Simulation summary

| compound | case | method | remark | result |
|---|---|---|---|---|
| vacuum-separated ZrO2 (111) slab containing 5 cation planes and constructed from the non-centrosymmetric orthorhombic structure (space group Pca2_1) | c as polar axis, positive polar surface functionalized with OH⁻ and negative one with H⁺, areal density 2 per 46 Å² each | r2SCAN+rVV10 | the same calculation in HSE06 missed its lab check; sensitive to the arrangement of H; the k-mesh can miss a band edge | ionization energy (IE) from the bulk VBM at the face with positive polarization charge 5.76 eV; ionisation energy from the bulk band edge (polarisation's negative face) 5.74 eV |
| free-standing (100) slab of monoclinic (P21/c) Hf0.5Zr0.5O2 with 6 cation layers | ordering: alternating Hf/Zr planes, surface substitution: O → 2 F, substitutions per face per cell: 2, cell area: 27 Å² | one-shot HSE06 on r2SCAN+rVV10 orbitals and geometries | not checked against measurements; the k-mesh can miss a band edge | ionization energy averaged over both surfaces 8.09 eV; mean electron affinity of the two faces 2.71 eV; calculated Eg (counting any surface states) 5.38 eV |